crystal	case	functional	remark	enthalpy at 298 K relative to the separated reactants [kJ/mol]
post-reaction complex of the abstraction ReF$_{6}$ + SiCl$_{3}$ → ReF$_{5}$ + SiCl$_{3}$F in the gas phase	spin triplet	PBE0-D3(BJ)//ωB97X-D3(BJ)	not checked against measurements; strong spin-orbit coupling is left out	-287.9
product complex of the gas-phase protolysis NbCp(CO)4 + CH3OH → Nb(CH3O)(CO)4 + CpH	multiplicity = 1	ωB97M-V//ωB97X-D3(BJ)	not checked against measurements	92.3
product complex of the gas-phase silylation TaH3Cp2 + SiH4 → TaH3(SiH3)Cp + CpH	multiplicity = 1	r2SCAN-D4//ωB97X-D3(BJ)	not checked against measurements	57.2
reactant complex of the gas-phase abstraction Cu(iPr-amd) + O → Cu(CH3CH(CH3)NC(CH2)NCH(CH3)CH3) + OH	triplet; iPr-amd: N,N'-diisopropylacetamidinate	PW6B95-D3(BJ)//ωB97X-D3(BJ)	not checked against measurements	-257.1
entrance-channel complex of the gas-phase CoCl$_{2}$ + CH$_{3}$OH → CoH(CH$_{3}$O)Cl$_{2}$ oxidative addition	quartet state	PBE0-D3(BJ)//ωB97X-D3(BJ)	not checked against measurements	-87.8
the product complex of the gas-phase protolysis Ta(N(CH3)2)5 + N2H4 → Ta(N(CH3)2)4(NH2NH) + HN(CH3)2	singlet	PBE0-D3(BJ)//ωB97X-D3(BJ)	not checked against measurements	-55.3
pre-reactive complex in the gas-phase reaction of ZrCl$_{4}$ with CH$_{3}$CH(CH$_{3}$)OH forming Zr(CH$_{3}$CH(CH$_{3}$)O)Cl$_{3}$ and HCl	multiplicity = 1	PW6B95-D3(BJ)//ωB97X-D3(BJ)	not checked against measurements	-83.2
the reactant complex of the gas-phase protolysis Ni(acac)2 + CH3CH(CH3)OH → Ni(CH3CH(CH3)O)(acac) + Hacac	triplet; Hacac: acetylacetone (enol), acac: acetylacetonate	PBE0-D3(BJ)//ωB97X-D3(BJ) (ωB97X-V for some structures)	not checked against measurements; a ground state's spin is unsure	-57.4
pre-reaction complex of the gas-phase protonolysis NiCl$_{2}$ + CH$_{3}$C(O)OH → Ni(CH$_{3}$C(O)O)Cl + HCl	spin triplet	ωB97M-V//ωB97X-D3(BJ)	not checked against measurements	-109.8
pre-reactive complex for the protonolysis reaction MoOCl$_{4}$ + CH$_{3}$CH$_{2}$OH → MoO(CH$_{3}$CH$_{2}$O)Cl$_{3}$ + HCl in the gas phase	multiplicity = 1	r2SCAN-D4//ωB97X-D3(BJ)	not checked against measurements	-65.4
the reactant complex of the gas-phase oxidative addition RuCl2(CO)2 + HI → RuHCl2I(CO)2	singlet	PW6B95-D3(BJ)//ωB97X-D3(BJ)	not checked against measurements	-66.3
reactant complex of the gas-phase protolysis Nb((CH3)3CN)(N(CH3)2)3 + N2H4 → Nb((CH3)3CN)(N(CH3)2)2(NH2NH) + HN(CH3)2	multiplicity = 1	PW6B95-D3(BJ)//ωB97X-D3(BJ)	not checked against measurements	-34.0
the reactant complex of the gas-phase ligand exchange WO(CH3)F3 + Al(CH3)3 → WO(CH3)2F2 + Al(CH3)2F	singlet	r2SCAN-D4//ωB97X-D3(BJ)	not checked against measurements	-43.2
product complex (PC) for the ligand exchange NiCl$_{2}$(g) + Al(C$_{2}$H$_{5}$)$_{3}$(g) → Ni(C$_{2}$H$_{5}$)Cl(g) + Al(C$_{2}$H$_{5}$)$_{2}$Cl(g)	spin triplet	r2SCAN-D4//ωB97X-D3(BJ)	not checked against measurements	-174.9
the reactant complex of the gas-phase protolysis Pt(CH3O)(CH3)(CO)2 + CH3OH → Pt(CH3O)2(CO)2 + CH4	singlet	r2SCAN-D4//ωB97X-D3(BJ)	not checked against measurements	-34.4
product complex of the gas-phase ligand exchange Ir(acac)3 + AlH3 → IrH(acac)2 + AlH2(acac)	singlet; acac: acetylacetonate	r2SCAN-D4//ωB97X-D3(BJ)	not checked against measurements	-279.2
pre-reactive complex for the protonolysis reaction Ta(CH$_{3}$)$_{3}$Cl$_{2}$ + HCOOH → Ta(HCOO)(CH$_{3}$)$_{2}$Cl$_{2}$ + CH$_{4}$ in the gas phase	multiplicity = 1	ωB97M-V//ωB97X-D3(BJ)	not checked against measurements	-39.7
the reactant complex of the gas-phase abstraction TaH3Cp2 + Cl → TaH2Cp2 + HCl	doublet	r2SCAN-D4//ωB97X-D3(BJ)	not checked against measurements; strong spin-orbit coupling is left out	-52.1
pre-reactive complex for the protonolysis reaction RhClI$_{2}$ + HI → RhI$_{3}$ + HCl in the gas phase	multiplicity = 1	r2SCAN-D4//ωB97X-D3(BJ)	not checked against measurements; a ground state's spin is unsure	-48.1
entrance-channel complex of the gas-phase In(C$_{2}$H$_{5}$)$_{2}$(CH$_{3}$) + Zn(C$_{2}$H$_{5}$)$_{2}$ → In(C$_{2}$H$_{5}$)$_{3}$ + Zn(C$_{2}$H$_{5}$)(CH$_{3}$) exchange reaction	multiplicity = 1	PW6B95-D3(BJ)//ωB97X-D3(BJ)	not checked against measurements	-31.9
RC of IrCl(CO)$_{2}$ + N$_{2}$O -> IrOCl(CO)$_{2}$ + N$_{2}$ (gas-phase oxygen transfer)	multiplicity = 1	r2SCAN-D4//ωB97X-D3(BJ)	not checked against measurements; strong spin-orbit coupling is left out	-39.3
pre-reactive complex for the protonolysis reaction W(CH$_{3}$)$_{6}$ + N$_{2}$H$_{4}$ → W(NH$_{2}$NH)(CH$_{3}$)$_{5}$ + CH$_{4}$ in the gas phase	multiplicity = 1	PW6B95-D3(BJ)//ωB97X-D3(BJ)	not checked against measurements	-43.7
the product complex of the gas-phase ligand exchange ReCl5 + SiH2Cl2 → ReHCl4 + SiHCl3	triplet	PW6B95-D3(BJ)//ωB97X-D3(BJ)	not checked against measurements; strong spin-orbit coupling is left out	-39.9
entrance-channel complex of the gas-phase Ru(CH$_{2}$CHCHCH$_{2}$)(CO)$_{2}$ + H$_{2}$O → RuH(CH$_{2}$CHCHCH$_{2}$)(OH)(CO)$_{2}$ oxidative addition	multiplicity = 1	PW6B95-D3(BJ)//ωB97X-D3(BJ)	not checked against measurements	-47.0
pre-reactive complex for the protonolysis reaction TaI$_{5}$ + H$_{2}$O$_{2}$ → Ta(OOH)I$_{4}$ + HI in the gas phase	multiplicity = 1	PBE0-D3(BJ)//ωB97X-D3(BJ)	not checked against measurements	-57.8
product complex of the gas-phase ligand exchange Ni(dmap)2 + AlH3 → NiH(dmap) + AlH2(dmap)	singlet; dmap: 1-dimethylamino-2-propoxide	PBE0-D3(BJ)//ωB97X-D3(BJ)	not checked against measurements; spin-contaminated	-287.6
entrance-channel complex of the gas-phase SiBr$_{2}$(CH$_{3}$)$_{2}$ + Al(CH$_{3}$)$_{3}$ → SiBr(CH$_{3}$)$_{3}$ + Al(CH$_{3}$)$_{2}$Br exchange reaction	multiplicity = 1	r2SCAN-D4//ωB97X-D3(BJ)	not checked against measurements	-30.1
initial complex formed between RhCl₃ and HF in the gas phase before the oxidative-addition step that yields RhHCl₃F	multiplicity = 1	r2SCAN-D4//ωB97X-D3(BJ)	not checked against measurements; a ground state's spin is unsure	-46.2
reactant complex of the gas-phase abstraction SiH(N(CH3)2)3 + Br → SiH(N(CH2)(CH3))(N(CH3)2)2 + HBr	total electron spin 1/2	PBE0-D3(BJ)//ωB97X-D3(BJ)	not checked against measurements	-66.3
product complex of the gas-phase ligand exchange Ir(acac)(cod) + Al(CH3)3 → Ir(CH3)(cod) + Al(acac)(CH3)2	singlet; acac: acetylacetonate, cod: 1,5-cyclooctadiene	PW6B95-D3(BJ)//ωB97X-D3(BJ)	not checked against measurements	-201.9
post-reactive complex in the gas-phase reaction of WOF$_{3}$I with HI to give WOF$_{2}$I$_{2}$ and HF	multiplicity = 1	r2SCAN-D4//ωB97X-D3(BJ)	not checked against measurements	0.2
reactant complex of the gas-phase abstraction Cu(hfac)(vtms) + CH3 → Cu(Si(CH2)(CH3)2(CHCH2))(hfac) + CH4	doublet; hfac: hexafluoroacetylacetonate, vtms: vinyltrimethylsilane, SiC5H12	PBE0-D3(BJ)//ωB97X-D3(BJ)	not checked against measurements	-22.5